We ran r2SCAN + T-matrix and Boltzmann transport on the B(C) defect in 4H-carborundum (4H structure, k site of the C sublattice, defect charge -1, 1e20 defects per cm³, phonon-carrier scattering excluded, isotropic average) (remark: this method missed its lab check on dopants that give free carriers; the defect's scattering is probably a little low; the change in the bonds probably reaches beyond the atoms calculated) and found that its lattice thermal conductivity at 300 K (with only the defect's force-constant change) is 395 W/(m K).